Calculated properties

At the DFT (LDA) level, LiPO3 (R-3c) (remark: doubtful: it includes the strain energy of another functional's geometry) shows a ΔH_f of -2.3 eV per atom. Measurements on LiPO3 (monoclinic, P2/c) find a formation enthalpy of -1254.8 kJ/mol (298 K).